Computed values

ordered Mg0.4Cd0.6S0.2Te0.8 (Cm, no. 8) was studied in vdW-DF2 (remark: doubtful), where its hole conductivity effective mass (directional harmonic mean) equals 0.266 m_e.
The (010) surface of BaPtAuBiSb (P21/m) (7.2 Å film) was studied in r2SCAN meta-GGA (remark: doubtful), where its DOS near E_F (about ±0.2 eV) equals 0.569 states/eV per atom.